DFT results

* Ca4Ir4RuAu3 in P2/m: PET-OMat-S (machine-learned potential) transverse elastic wave velocity in the polycrystal 1.989 km/s, Debye characteristic temperature from elastic data 247.8 K
* Co3AgPd2Sb6 in R-3, No. 148: PET-OMat-S (machine-learned potential) transverse elastic wave velocity in the polycrystal 2.067 km/s, Debye characteristic temperature from elastic data 257.0 K
* K2HfZrO6 in Cm, No. 8: GGA-PBEsol transverse elastic wave velocity in the polycrystal 2.942 km/s, Debye characteristic temperature from elastic data 405.2 K
* InGa4AlAs5N in P3, No. 143: PET-MAD-S 1.6 (machine-learned potential) transverse elastic wave velocity in the polycrystal 2.837 km/s, Debye characteristic temperature from elastic data 339.4 K
* BaSr3Rh2H10 in Pmm2, No. 25: PET-OMat-S (machine-learned potential) transverse elastic wave velocity in the polycrystal 2.198 km/s, Debye characteristic temperature from elastic data 297.8 K
* AgFeRh4AlGa in I-4m2, No. 119: PET-OMat-S (machine-learned potential) transverse elastic wave velocity in the polycrystal 2.577 km/s, Debye characteristic temperature from elastic data 355.3 K
* BaSr3Cu2As2O2 in Pm, No. 6: MACE-MPA-0 (machine-learned potential) transverse elastic wave velocity in the polycrystal 2.413 km/s, Debye characteristic temperature from elastic data 283.2 K
* Ti3RhCo4Ir4 in P2/m, No. 10: PET-OMat-S (machine-learned potential) transverse elastic wave velocity in the polycrystal 3.107 km/s, Debye characteristic temperature from elastic data 435.3 K
* Fe3GaAl2 in P4/mmm, No. 123: GGA-PBEsol transverse elastic wave velocity in the polycrystal 3.865 km/s, Debye characteristic temperature from elastic data 566.6 K
* Y4Ni2Si3Ge in Cm, No. 8: PET-OMat-S (machine-learned potential) transverse elastic wave velocity in the polycrystal 3.277 km/s, Debye characteristic temperature from elastic data 403.9 K
* Ti2TaAlIr4Co8 in Fmm2, No. 42: MACE-MPA-0 (machine-learned potential) transverse elastic wave velocity in the polycrystal 2.861 km/s, Debye characteristic temperature from elastic data 407.3 K
* Rb3KGa4H4 in Pm: SevenNet-l3i5+D3(BJ) (machine-learned potential) transverse elastic wave velocity in the polycrystal 1.795 km/s, Debye characteristic temperature from elastic data 212.2 K
* Fe4NiPt5Cu2 in I4/mmm, No. 139: SevenNet-0 (machine-learned potential) transverse elastic wave velocity in the polycrystal 1.792 km/s, Debye characteristic temperature from elastic data 254.2 K
* Cu21SiGe2 in Immm, No. 71: PET-MAD-S 1.6 (machine-learned potential) transverse elastic wave velocity in the polycrystal 2.389 km/s, Debye characteristic temperature from elastic data 350.2 K
* Cu2AgTaSSe3 in Cm, No. 8: PET-OMat-S+D3(BJ) (machine-learned potential) transverse elastic wave velocity in the polycrystal 1.698 km/s, Debye characteristic temperature from elastic data 197.9 K
* Hf2NbIr9 in P-3m1, No. 164: r²SCAN transverse elastic wave velocity in the polycrystal 3.079 km/s, Debye characteristic temperature from elastic data 411.3 K
* BaMnIrAs2 in I-4m2, No. 119: GGA-PBEsol (remark: not the ground state) transverse elastic wave velocity in the polycrystal 2.147 km/s, Debye characteristic temperature from elastic data 261.3 K
* Rb6Tl3As2P in C2, No. 5: GGA-PBEsol transverse elastic wave velocity in the polycrystal 1.216 km/s, Debye characteristic temperature from elastic data 120.2 K
* CsPdBr3 in C2/m, No. 12: GGA-PBEsol transverse elastic wave velocity in the polycrystal 0.894 km/s, Debye characteristic temperature from elastic data 90.45 K
* SrPb2SnO in P4/mmm, No. 123: DFT-LDA transverse elastic wave velocity in the polycrystal 1.945 km/s, Debye characteristic temperature from elastic data 222.3 K
* Ti4C2SnPb in P2/m: r²SCAN transverse elastic wave velocity in the polycrystal 2.935 km/s, Debye characteristic temperature from elastic data 391.8 K
* RhCo3Pt in R3m: GGA-PBEsol transverse elastic wave velocity in the polycrystal 3.067 km/s, Debye characteristic temperature from elastic data 441.4 K
* TaSiGe in P3_112, No. 151: r²SCAN transverse elastic wave velocity in the polycrystal 3.623 km/s, Debye characteristic temperature from elastic data 480.6 K
* Sr5N2Se2 in C2/m, No. 12: GGA-PBEsol transverse elastic wave velocity in the polycrystal 2.264 km/s, Debye characteristic temperature from elastic data 254.8 K
* Cu2ZnAlGa in Fmm2, No. 42: SevenNet-l3i5 (machine-learned potential) transverse elastic wave velocity in the polycrystal 1.906 km/s, Debye characteristic temperature from elastic data 260.6 K
* Zr2Zn3Al2Sn in F222, No. 22: SevenNet-l3i5 (machine-learned potential) transverse elastic wave velocity in the polycrystal 2.248 km/s, Debye characteristic temperature from elastic data 288.4 K
* MoWCo4Ni2 in Cmmm, No. 65: r²SCAN transverse elastic wave velocity in the polycrystal 3.356 km/s, Debye characteristic temperature from elastic data 496.2 K
* MgCd5Y8Ag2 in I4/mmm: PET-MAD-S 1.6 (machine-learned potential) transverse elastic wave velocity in the polycrystal 2.194 km/s, Debye characteristic temperature from elastic data 247.0 K
* Hf3TiNi4Ga2Bi2 in C2, No. 5: SevenNet-l3i5 (machine-learned potential) transverse elastic wave velocity in the polycrystal 1.787 km/s, Debye characteristic temperature from elastic data 226.6 K
* Zr4Pt4Si3Ge in Pm, No. 6: PET-OMat-S (machine-learned potential) transverse elastic wave velocity in the polycrystal 2.868 km/s, Debye characteristic temperature from elastic data 372.1 K
* La4Y2PSb5 in P-1: PET-OMat-S (machine-learned potential) transverse elastic wave velocity in the polycrystal 2.221 km/s, Debye characteristic temperature from elastic data 231.9 K
* Ti2NiAl3 in P6_3/mmc, No. 194: GGA-PBEsol transverse elastic wave velocity in the polycrystal 4.617 km/s, Debye characteristic temperature from elastic data 622.1 K